DFT results

* Cu2Tl2RbF7 (#139): r²SCAN+U formation energy -2.11 eV per atom
* ZnRu6Nb5 (#65): DFT (r2SCAN) formation energy -0.31 eV per atom
* ZnGa4Al5 (Pmmm): DFT (r2SCAN) formation energy 0.09 eV per atom
* FeTa3Zr2 (#166): DFT (r2SCAN) formation energy -0.04 eV per atom